Crystal, Space group, Method, Remark, Result, measured
Nb3W, "Pm-3n, no. 223", WC, -, electronic DOS in a window of about ±0.4 eV centered on the Fermi energy 1.208 states/eV per atom, -
CN3NbZr3, "Pmm2, no. 25", DFT (PBEsol), without LO-TO splitting, highest-frequency Γ mode without LO–TO splitting 630 cm⁻¹, -
rock-salt gallium nitride, -, DFT (PBEsol), -, bulk modulus B 231 GPa, "bulk modulus = 208 GPa (NaCl type, high-pressure phase, equation-of-state fit, high-pressure X-ray diffraction)"
HgNa2SiTe4, "I-42m, no. 121", DFT (r2SCAN), -, hole effective mass mh* harmonically averaged over directions 0.879 m_0, -